DFT results

Compound; Symmetry; Functional; Remark; Result
Ti₁₆Cu₁₁P₁₆Te₈; P3̄m1; r2SCAN; -; magnetization M 0.00 μ_B/atom
Sc₄Zr₃Ta₄C₈; C2/m; r2SCAN; -; "shear modulus μ 104 GPa; Young's modulus 252 GPa"
Sr₂FeTiO₆; Fm3̄m; r2SCAN; the magnetic order is undecided; magnetization M 0.00 μ_B/atom
LaAg2GaSe4; I222; HSE06; -; cell volume per atom 24.8 Å³/atom